Simulation summary

Crystal  Case  Method  Remark  Arrhenius activation energy at 250 °C, relative to the adsorbed state [eV]  log k (base 10, k in s⁻¹) for the surface reaction from the adsorbed state at 250 °C  lg(k_rev/s⁻¹), T = 250 °C  Arrhenius desorption energy E_des of the gaseous product, T = 250 °C [eV]  Common logarithm of k_des in s⁻¹ for the volatile product at 250 °C  log10 of the reaction probability at 250 °C
a-Si3N4 with 4.3 NH2/nm² and 4.3 NH/nm²  reaction N-H* + HfCl4 → N-HfCl3* + HCl at a full inhibitor layer of benzenethiol (bound by PhSH + NH2* → C6H5S* + NH3; 3.4 per nm²), less one molecule per cell,, cell footprint 1.16 nm², gas pressure set to 10 Pa  transition-state theory on rev-vdW-DF2//r2SCAN+rVV10  not checked against measurements; its edge-sharing tetrahedra may be unusually reactive; one patch of a glass that a learned potential made; the slab has a lower form; with estimated vibrations  1.49  -1.3  6.9  0.35  12.4  -9.1